When a surface O atom (bonded to Si, and to Si of the adsorbate; 0.4 Å below the adsorbate-free surface's top heavy atom) beside the adsorbed product of the step O-SiH(NMe2)2* → O-SiH(NMeCH2)* + HNMe2 (earlier: SiH(NMe2)3 binds at O-H and loses NMe2 as HNMe2) on a-SiO$_{2}$ (4.1 OH/nm²) (coverage 0.69 per nm²) is calculated with r2SCAN on r2SCAN+rVV10 geometries (remark: one small patch, and a learned potential made the glass; the surface is metastable, as it has a lower form; the product may have lower forms), the ground-state Bader charge of O is -1.63 e and the Bader charge on core-ionised O, counting the hole's positive charge is -0.91 e.